DFT-PBEsol gives TiO$_2$:Ge (rutile, 1 Ge_Ti in 8 f.u.) ((101)-oriented film, in-plane lattice fixed to that of SnO$_2$, space group P1, axes as in undistorted rutile, single-domain state at 0 K, strain held fixed) (remark: the same calculation in r2SCAN+rVV10 missed its lab check; the cell is polar, so this may be a frozen ferroelectric's response; undoped rutile TiO2 comes out much too soft) a mean static permittivity of 56.0, a static permittivity normal to the film of 67.2, a static permittivity along a of 47.5, a static permittivity along b of 47.7 and a static permittivity along c of 72.8.

DFT-r2SCAN predicts that P21/c HfO$_2$ with 6.25% of the cations replaced by Ba, charge-balanced by O vacancies at 3.12% site concentration (on a (001) polar-phase template at +2% epitaxial strain, in its own energetically favored orientation, one Hf$_{30}$Ba$_2$O$_{62}$ quasirandom configuration) (remark: not checked against measurements) has a mean static permittivity (at fixed strain) of 19.2, a static permittivity normal to the film (at fixed strain, with its long axis in the film's plane and its twofold axis in the film's plane) of 22.4, a mean optical permittivity of 4.48, a lowest principal static permittivity (at fixed strain) of 15.9, a middle principal static permittivity (at fixed strain) of 19.1 and a highest principal static permittivity (at fixed strain) of 22.7.

DFT (LDA) gives Hf$_{0.5}$Zr$_{0.5}$O$_2$ in the tetragonal P42/nmc structure with Dy replacing 6.25% of the cations, charge-balanced by vacancies on 1.56% of the O sites (fully relaxed, single Hf$_{15}$Zr$_{15}$Dy$_2$O$_{63}$ SQS) (remark: the same calculation in r2SCAN+rVV10 missed its lab check) a mean static permittivity (at fixed strain) of 38.5, a lowest principal static permittivity (at fixed strain) of 23.2, a middle principal static permittivity (at fixed strain) of 42.5 and a highest principal static permittivity (at fixed strain) of 49.8.

DFT-r2SCAN gives HfO$_2$:Ce (Pca2₁, Ce on 6.25% of cation sites) ((001) film, -1% biaxial strain, one Hf$_{30}$Ce$_2$O$_{64}$ SQS) (remark: not checked against measurements) a mean static permittivity (at fixed strain) of 21.9, a static permittivity normal to the film (at fixed strain) of 23.0, a mean optical permittivity of 4.86, a static permittivity along the long axis a (at fixed strain) of 19.5, a static permittivity along b (at fixed strain) of 23.4 and a static permittivity along the polar axis c (at fixed strain) of 23.0.

DFT-r2SCAN predicts that Hf$_{0.5}$Zr$_{0.5}$O$_2$ in the tetragonal P42/nmc structure with Ga replacing 18.8% of the cations, charge-balanced by vacancies on 4.69% of the O sites (fully relaxed, single Hf$_{13}$Zr$_{13}$Ga$_6$O$_{61}$ SQS) (remark: the same calculation in r2SCAN+rVV10 missed its lab check; the tetragonal cell is distorted, and is tetragonal only on average) has a mean static permittivity (at fixed strain) of 25.3, a lowest principal static permittivity (at fixed strain) of 19.0, a middle principal static permittivity (at fixed strain) of 26.5 and a highest principal static permittivity (at fixed strain) of 30.6.

r2SCAN+rVV10 predicts that P21/c-phase HfO$_2$ with an uncompensated oxygen-vacancy concentration of 3.12% of oxygen sites (clamping: polar-phase (111) plane at -2% biaxial strain, orientation: lowest in energy for this phase, cell: Hf$_{32}$O$_{62}$) (remark: not checked against measurements; the monoclinic phase is strongly distorted) has a mean static permittivity (at fixed strain) of 21.1, a static permittivity normal to the film (at fixed strain, with its long axis at about 55° to the film's normal, its twofold axis at about 55° to the film's normal and the normal within its acute angle) of 19.1, a mean optical permittivity of 4.96, a lowest principal static permittivity (at fixed strain) of 15.0, a middle principal static permittivity (at fixed strain) of 20.2 and a highest principal static permittivity (at fixed strain) of 28.1.

DFT (LDA) gives polar orthorhombic (Pca21) ZrO2 with Al on 6.25% of the cation sites, Ga on 6.25% of the cation sites and compensating vacancies on 3.12% of the O sites (stress-free, one quasi-random Zr28Al2Ga2O62 cell) (remark: the polar phase is strongly distorted) a mean static permittivity (at fixed strain) of 31.7, a static permittivity along the long axis a (at fixed strain) of 21.0, a static permittivity along b (at fixed strain) of 29.2 and a static permittivity along the polar axis c (at fixed strain) of 44.9.

DFT-PBEsol predicts that perovskite SrZrO3 with 6 Ca for Sr in 8 formula units (one quasi-random cell, stress-free, space group P21/m, pseudocubic axes a ≤ b ≤ c, single domain at 0 K and fixed strain) (remark: the same calculation in r2SCAN+rVV10 missed its lab check) has a mean static permittivity of 38.7, a static permittivity along a of 50.8, a static permittivity along b of 35.3 and a static permittivity along c of 30.1.

DFT-HSE06 gives Sc-doped t-HfO$_2$ (P42/nmc) with 6.25% cation substitution, 1.56% charge-compensating and 3.12% uncompensated O vacancies per O site (fully relaxed, single Hf$_{30}$Sc$_2$O$_{61}$ SQS) (remark: the same calculation in r2SCAN+rVV10 missed its lab check; the tetragonal cell is distorted, and is tetragonal only on average) a mean static permittivity (at fixed strain) of 25.4, a lowest principal static permittivity (at fixed strain) of 19.7, a middle principal static permittivity (at fixed strain) of 26.2 and a highest principal static permittivity (at fixed strain) of 30.3.

DFT-r2SCAN gives polar o-ZrO$_2$ with 6.25% of the cations replaced by Al and 1.56% of the O sites left vacant as compensation ((001) film, 0% biaxial strain, one Zr$_{30}$Al$_2$O$_{63}$ SQS) (remark: not checked against measurements) a mean static permittivity (at fixed strain) of 29.5, a static permittivity normal to the film (at fixed strain) of 37.6, a mean optical permittivity of 4.91, a static permittivity along the long axis a (at fixed strain) of 21.2, a static permittivity along b (at fixed strain) of 29.6 and a static permittivity along the polar axis c (at fixed strain) of 37.6.

DFT-PBEsol predicts that monoclinic (P21/c) HfO2 with Ta on 12.5% of the cation sites and compensating vacancies on 3.12% of the cation sites (stress-free, one quasi-random Hf27Ta4O64 cell) has a mean static permittivity (at fixed strain) of 19.0, a lowest principal static permittivity (at fixed strain) of 15.6, a middle principal static permittivity (at fixed strain) of 19.9 and a highest principal static permittivity (at fixed strain) of 21.4.

r2SCAN+rVV10 predicts that Zr:HfO$_2$, tetragonal P42/nmc, 50% cation-site substitution, dopants ordered into adjacent cation planes in turn perpendicular to the polar-phase c axis (relaxed lattice, Hf$_{16}$Zr$_{16}$O$_{64}$ simulation cell) (remark: this method missed its lab check; functionals disagree widely) has a mean static permittivity (at fixed strain) of 60.4, a lowest principal static permittivity (at fixed strain) of 17.5, a middle principal static permittivity (at fixed strain) of 80.1 and a highest principal static permittivity (at fixed strain) of 83.7.